DFT results

TASK predicts that an As dangling bond (backed by two Ga and one In) with O in place of the As near the interface of Al2O3 on In0.5Ga0.5As(110) (0.6 Å from interface 1 into the In0.5Ga0.5As, whose upper (110) face abuts Al2O3) (remark: one site in one model; one charge is only metastable; the same calculation in HSE06 missed its lab check) has a thermodynamic charge transition level ε(+1/0) referenced to the In0.5Ga0.5As valence band maximum of -0.74 eV.